formula	symmetry	case	method	remark	compression modulus [GPa]
tetragonal Al3Ag4MgCa2	P-4m2	at the lattice parameters of Ca2MgAg4Ga3	PET-MAD-S 1.6 (machine-learned potential)	-	63
Cu3Au-type Ir3Nb	-	-	HSE06	-	356
ScAgCuAl	F-43m	-	PET-OMat-S (machine-learned potential)	-	100
rhombohedral Pb2HgCa4	R-3m	-	PET-MAD-S 1.6 (machine-learned potential)	-	31
tetragonal BiNiAu5	P4/mmm	-	PET-OMat-S (machine-learned potential)	-	99
tetragonal CrTiN	P4/nmm	-	HSE06	-	293
FeIr4Al3	P4/mmm	-	HSE06	-	253
orthorhombic Mo5Ti3	Pbam	-	EAM (force field)	-	157
cubic ZnFeMnMo	F-43m	-	GGA-PBEsol	-	243
tetragonal CuPd6Fe	P4/mmm	-	GGA-PBEsol	-	197
tetragonal Pd2RhFe	P4/mmm	-	GGA-PBEsol	-	219
tetragonal Ga2TiZn	P4/mmm	at the lattice parameters of MgTiGa2	r²SCAN	-	77
hexagonal AlNi2Mg	P63/mmc	-	LDA	-	116
cubic Al2CoRh	Pm-3m	-	PET-OMat-S (machine-learned potential)	-	180
RbScTe2	R-3m	-	PET-OMat-S (machine-learned potential)	-	29
Rb2CaMgSb2	P-4m2	-	HSE06	-	21
tetragonal SnAg5Sb	P4/mmm	-	SevenNet-0 (machine-learned potential)	doubtful: it relaxed to a cell whose proportions differ from the given one's by over 8%	69
monoclinic Zr2HfGaN4	P2/m	at the lattice parameters of ScHfZr2N4	r²SCAN	-	214
Ir5Cu	P4/mmm	-	GGA-PBEsol	-	330
rhombohedral Zn2Be2STe3	R3m	-	GGA-PBEsol	-	60
rhombohedral Al3CuCo3	R3m	-	SevenNet-0 (machine-learned potential)	-	129
triclinic Ga2AgCuSe4	P1	-	PET-OMAD-S (machine-learned potential)	-	59
NiIr2Cu3	Pmmm	-	r²SCAN	-	229
tetragonal HgCdMg2Se4	I-42m	-	r²SCAN	-	50